Simulation summary

- amorphous SiO2 with 4.1 OH per nm², carrying the product of O-H* + Mo(PhEt)2 → O-Mo(PhEt)(PhEt·H)*, reaction Mo(PhEt)(PhEt·H)* + H2 → MoH(PhEt)(PhEt·H)* + H* (with that H on an atom that held the fragment), in-plane cell area 1.45 nm², pressure of the gas 10 Pa: transition-state theory on r²SCAN+rVV10 (remark: not checked against measurements; a by-product's leaving isn't counted; a lower path may exist; a product has no bond to the surface, and might desorb; a structure isn't fully relaxed; one patch of a glass that a learned potential made; other bonds change too; the precursor's own reaction is doubtful; the product can fall back, so it assumes a further step that takes 1 s; the saddle covers only part of the step; the slab has a lower form) log10 of net reaction events per site per second at 150 °C, disregarding competing reactions -10.4, log10 of net reaction events per site per second at 250 °C, disregarding competing reactions -10.4, log10 of net reaction events per site per second at 350 °C, disregarding competing reactions -10.5, log10 of net reaction events per site per second at 450 °C, disregarding competing reactions -10.5
- amorphous HfO2 with 6.7 OH per nm², reaction OH* + FC6H4NH2 → C6H5FN* + H2O, 1.19 nm² cell, gas at 10 Pa: transition-state theory on optB88-vdW//r²SCAN+rVV10 (remark: r2SCAN+rVV10 missed its lab check on sticking probabilities; a lower path may exist; one patch of a glass that a learned potential made) log10 of net reaction events per site per second at 150 °C, disregarding competing reactions -4.4, log10 of net reaction events per site per second at 250 °C, disregarding competing reactions -1.7, log10 of net reaction events per site per second at 350 °C, disregarding competing reactions -0.9, log10 of net reaction events per site per second at 450 °C, disregarding competing reactions -0.4
- m-ZrO2(-111) hydroxylated with 4.5 bridging OH nm⁻², reaction C4H9O2* + H2 → C4H10O2 + H* at a full inhibitor layer of butanal (bound by butanal + H* → C4H9O*; 3.0 per nm²), in-plane cell area 1.33 nm², pressure of the gas 10 Pa: transition-state theory on ωB97M-V//r²SCAN+rVV10 (remark: r2SCAN+rVV10 missed its lab check on layers' densities and losses; the reference surface relaxed to a lower form) log10 of net reaction events per site per second at 150 °C, disregarding competing reactions -24.0, log10 of net reaction events per site per second at 250 °C, disregarding competing reactions -17.8, log10 of net reaction events per site per second at 350 °C, disregarding competing reactions -13.6, log10 of net reaction events per site per second at 450 °C, disregarding competing reactions -10.6
- amorphous Si3N4 with 4.3 NH2 and 4.3 NH per nm², reaction N-H* + RuCp2 → N-Ru(C5H5)* + CpH (RuCp2 = bis(cyclopentadienyl)ruthenium) at a full inhibitor layer of acetic acid (bound by AcOH + NH2* → C2H3O2* + NH3; 4.3 per nm²), 1.16 nm² cell, gas at 10 Pa: transition-state theory on HSE06-D3(BJ)//r²SCAN+rVV10 (remark: not checked against measurements; its edge-sharing tetrahedra may be unusually reactive; one patch of a glass that a learned potential made; the slab has a lower form; with estimated vibrations) log10 of net reaction events per site per second at 150 °C, disregarding competing reactions -33.6, log10 of net reaction events per site per second at 250 °C, disregarding competing reactions -27.3, log10 of net reaction events per site per second at 350 °C, disregarding competing reactions -23.0
- amorphous Al2O3 with 7.2 OH per nm², reaction O-H* + MoCp2H2 → O-MoH(C5H5)2* + H2 (MoCp2H2 = bis(cyclopentadienyl)dihydridomolybdenum), 1.11 nm² cell, gas at 10 Pa: transition-state theory on optB88-vdW//r²SCAN+rVV10 (remark: r2SCAN+rVV10 missed its lab check on sticking probabilities; one patch of a glass that a learned potential made; the slab has a lower form; with estimated vibrations) log10 of net reaction events per site per second at 150 °C, disregarding competing reactions -14.6, log10 of net reaction events per site per second at 250 °C, disregarding competing reactions -11.5, log10 of net reaction events per site per second at 350 °C, disregarding competing reactions -9.7, log10 of net reaction events per site per second at 450 °C, disregarding competing reactions -8.5
- Ru(0001) (clean surface), reaction RuO4 → RuO3* + O* at a full inhibitor layer of CF3COOH (bound by CF3COOH → C2O2F3* + ½ H2; 6.3 per nm²), in-plane cell area 1.57 nm², pressure of the gas 10 Pa: transition-state theory on r²SCAN+rVV10 (remark: not checked against measurements; from a constrained structure, not a true saddle; the inhibitors move aside, over an unknown barrier; the rate leaves out the wait in a deeper state, so may be far too fast; the top may be a constrained point on the way into the layer; with estimated vibrations) log10 of net reaction events per site per second at 150 °C, disregarding competing reactions -27.9, log10 of net reaction events per site per second at 250 °C, disregarding competing reactions -22.5, log10 of net reaction events per site per second at 350 °C, disregarding competing reactions -18.7
- bare TiN(100), reaction RuCp2 → C10H9Ru* + H* (by C-H scission, on the surface's metal atoms; RuCp2 = bis(cyclopentadienyl)ruthenium) at a full inhibitor layer of ethanol (bound by EtOH → C2H5O* + ½ H2; 6.7 per nm²), 1.78 nm² cell, gas at 10 Pa: transition-state theory on r²SCAN+rVV10 (remark: not checked against measurements; from a constrained structure, not a true saddle; the final products' energy is unknown; with estimated vibrations) log10 of net reaction events per site per second at 150 °C, disregarding competing reactions -29.0, log10 of net reaction events per site per second at 250 °C, disregarding competing reactions -23.4, log10 of net reaction events per site per second at 350 °C, disregarding competing reactions -19.5
- bare Cu(111), reaction CHO2* + H2 → HCOOH + H* at a full inhibitor layer of HCOOH (bound by HCOOH → CHO2* + ½ H2; 6.7 per nm²), 1.48 nm² cell, gas at 10 Pa: transition-state theory on r²SCAN+rVV10 (remark: this method missed its lab check on layers' densities and losses) log10 of net reaction events per site per second at 150 °C, disregarding competing reactions -2.7, log10 of net reaction events per site per second at 250 °C, disregarding competing reactions -1.6, log10 of net reaction events per site per second at 350 °C, disregarding competing reactions -0.8, log10 of net reaction events per site per second at 450 °C, disregarding competing reactions -0.3